{"formula": "diamond cubic silicon", "sg": "#227", "case": "pair made of substitutional N and substitutional Sn (N_{Si}–Sn_{Si}), charge 0, C3v symmetry, local vibrational mode: the only one, 2-fold degenerate", "xc": "HSE06 at r2SCAN's lattice", "ω_harm (64-site cell, 1 k-point) [cm^-1]": 614}
{"formula": "low quartz (silica)", "case": "pair made of N substituting for O and H in an interstitial position (N_{O}–H_{i}), charge +1, C1 symmetry, local vibrational mode: the only one, mainly a stretch of N-H", "xc": "RPBE at r2SCAN's lattice", "harm. freq. [cm^-1]": 3323}